Computed values

Task: estimate the vdW-DF2 result for the (100) surface of SrInN (P4/nmm) (5.8 Å film) (remark: doubtful: it includes the strain energy of another functional's geometry).
Answer: surface energy 0.77 J/m²

Q: What does r2SCAN+D4 give for the (11-20) surface of Li2Ba2SbBi (P-6m2) (9.8 Å film) (remark: doubtful: it includes the strain energy of another functional's geometry)?
A: The surface energy is 0.70 J/m².

Task: estimate the DFT (PBEsol) result for the AgZn4 (110) surface (No. 87) (4.3 Å thick film).
Answer: surface energy 1.14 J/m²

Q: What does PET-OMat-S (machine-learned potential) give for the IrCo (10-11) surface (No. 166) (9.1 Å thick film)?
A: The surface energy is 2.34 J/m².

Q: What does DFT (PBEsol) give for the Pt4Ni5 (100) surface (No. 139) (11.7 Å thick film)?
A: The surface energy is 2.47 J/m².

Task: estimate the SG4 result for the Y3Au2Ga (110) surface (No. 123) (5.0 Å thick film) (remark: doubtful: it includes the strain energy of another functional's geometry).
Answer: surface energy 1.20 J/m²

Task: estimate the PET-OMat-S (machine-learned potential) result for the FeCo3Pt (010) surface (No. 11) (5.4 Å thick film).
Answer: surface energy 2.32 J/m²

Task: estimate the DFT (PBEsol) result for the SrCaGe (110) surface (No. 216) (13.0 Å thick film).
Answer: surface energy 0.67 J/m²

Q: What does HSE06 hybrid DFT give for the GdAuSn (10-10) surface (No. 186) (4.0 Å thick film) (remark: doubtful: it includes the strain energy of another functional's geometry)?
A: The surface energy is 1.22 J/m².

Q: What does SCAN+rVV10 give for the CsYbS2 (11-20) surface (No. 166) (5.9 Å thick film) (remark: doubtful: it includes the strain energy of another functional's geometry)?
A: The surface energy is 0.76 J/m².

Task: estimate the r2SCAN meta-GGA result for the PtPdAgB (11-20) surface (No. 160) (4.6 Å thick film).
Answer: surface energy 1.47 J/m²

Task: estimate the DFT-LDA result for the (110) surface of Y3AgCu2 (P4/mmm) (9.8 Å film) (remark: doubtful: it includes the strain energy of another functional's geometry).
Answer: surface energy 1.22 J/m²

Q: What does HSE06 hybrid DFT give for the (001) surface of BaAg4Sb2 (P42/mnm) (11.2 Å film) (remark: doubtful: it includes the strain energy of another functional's geometry)?
A: The surface energy is 0.56 J/m².

Task: estimate the r2SCAN meta-GGA result for the Sc3Ga4Ge2 (10-10) surface (No. 189) (11.9 Å thick film).
Answer: surface energy 0.95 J/m²

Q: What does r2SCAN+D3(BJ)-ATM give for the BaMg2P2O8 (10-11) surface (No. 147) (4.0 Å thick film) (remark: doubtful: it includes the strain energy of another functional's geometry)?
A: The surface energy is 0.61 J/m².

Task: estimate the r2SCAN meta-GGA result for the Co4Pt3Ni (010) surface (No. 71) (9.3 Å thick film).
Answer: surface energy 2.28 J/m²

Task: estimate the r2SCAN+D3(BJ)-ATM result for the Li2Nb2Se3S (11-20) surface (No. 156) (8.6 Å thick film).
Answer: surface energy 1.49 J/m²

Q: What does MACE-MPA-0 (machine-learned potential) give for the (100) surface of PuOCl (P4/nmm) (7.9 Å film)?
A: The surface energy is 0.63 J/m².

Task: estimate the HSE06 hybrid DFT result for the Hf2Ta3Si4 (010) surface (No. 14) (10.2 Å thick film) (remark: doubtful: it includes the strain energy of another functional's geometry).
Answer: surface energy 2.72 J/m²

Task: estimate the r2SCAN+D3(BJ)-ATM result for the BaGeAs2 (110) surface (No. 122) (15.8 Å thick film).
Answer: surface energy 0.54 J/m²

Task: estimate the PET-OMAD-S (machine-learned potential) result for the PdAu3 (0001) surface (No. 194) (9.4 Å thick film).
Answer: surface energy 1.10 J/m²

Task: estimate the r2SCAN+D3(BJ) result for the (100) surface of Ga3N2P (Imm2) (10.2 Å film).
Answer: surface energy 1.25 J/m²

Task: estimate the r2SCAN meta-GGA result for the HfTiCu (101) surface (No. 123) (11.7 Å thick film).
Answer: surface energy 2.31 J/m²

Task: estimate the MACE-MPA-0 (machine-learned potential) result for the Rh4InSn6 (001) surface (No. 121) (4.8 Å thick film).
Answer: surface energy 0.92 J/m²